Calculated properties

| Crystal | Symmetry | System | Theory | Calculated E_g [eV] |
|---|---|---|---|---|
| Y6In5Ga(100) surface | Cmmm | d_slab = 7.8 Å | HSEsol | 0.0 |
| Au6Ag2In | C2/m | (100) surface, 8.7 Å film | r²SCAN+SOC | 0.0 |
| K3In2Br5 | I4/mmm | - | HSE06 hybrid DFT | 2.5 |
| ScAuAgGa(110) surface | F-43m | d_slab = 4.6 Å | HSE06 hybrid DFT | 0.0 |
| Ga5N2P3 | Imm2 | - | r2SCAN meta-GGA | 0.4 |
| Cu5Hg2Ga | Fmmm | - | HSE06 hybrid DFT | 0.0 |
| Sc2InGa4AlAs8 | Pm | - | HSE06 hybrid DFT | 1.2 |
| ZnInF6 | R-3 | - | HSE06 hybrid DFT | 0.0 |